Task: estimate the r²SCAN + harmonic transition-state theory result for a Ge dangling bond backed by two Ge atoms and one Si atom near the interface of SiO<sub>2</sub> on Si<sub>0.25</sub>Ge<sub>0.75</sub>(001) at its own lattice constant (0.5 Å into the Si0.25Ge0.75 from interface 2, total charge 0, reaction: Ge• + NH3 → Ge-NH2 + H) (remark: one path at one site in one model; the bonds that change differ from those named; the released atom ends up bonded, not free; only H's modes are counted; no tunnelling; not checked against measurements).
Answer: kinetic isotope effect on the reverse rate, hydrogen over deuterium (at 125 °C) 2.2 and kinetic isotope effect on the reverse rate, hydrogen over deuterium (at 400 °C) 1.7

Q: What does r²SCAN + harmonic transition-state theory give for the oxygen vacancy near the interface between amorphous Al<sub>2</sub>O<sub>3</sub> and ZnO(11-20) (2.1 Å into the amorphous Al2O3 from interface 1, total charge +2, reaction: H in the O vacancy + H on a nearby anion → the vacancy + H2) (remark: one path at one site in one model; only one step of a longer route, starting from an intermediate; only H's modes are counted; no tunnelling; not checked against measurements)?
A: The kinetic isotope effect on the reverse rate, hydrogen over deuterium (at 125 °C) is 2.5 and the kinetic isotope effect on the reverse rate, hydrogen over deuterium (at 400 °C) is 2.1.

Q: What does r²SCAN + harmonic transition-state theory give for an O_3≡Si• defect near the SiO<sub>2</sub>/Si(001) interface (model 4) (3.8 Å into the amorphous SiO2 from interface 1, total charge +1, reaction: Si-H + H on an anion → bare Si + H2) (remark: one path at one site in one model; the bonds that change differ from those named; only H's modes are counted; no tunnelling; the same calculation in HSE06 missed its lab check)?
A: The kinetic isotope effect on the reverse rate, hydrogen over deuterium (at 125 °C) is 1.5 and the kinetic isotope effect on the reverse rate, hydrogen over deuterium (at 400 °C) is 1.7.

Task: estimate the r²SCAN + harmonic transition-state theory result for an O vacancy near the interface of SiO<sub>2</sub> on Si<sub>0.5</sub>Ge<sub>0.5</sub>(001) at the in-plane lattice constant of Si (0.9 Å into the Si0.5Ge0.5 from interface 1, total charge 0, reaction: Si-Si + HF → Si-F + H-Si) (remark: one path at one site in one model; only H's modes are counted, with one too many at the saddle; no tunnelling; not checked against measurements).
Answer: kinetic isotope effect on the reverse rate, hydrogen over deuterium (at 125 °C) 1.0 and kinetic isotope effect on the reverse rate, hydrogen over deuterium (at 400 °C) 1.0